DFT results

Crystal  Space group  Method  Minimum pair distance r_min around Zr sites [angstrom]
baddeleyite (O2Zr)  -  r2SCAN  2.056
HfO4Zr  P21  PBE  2.061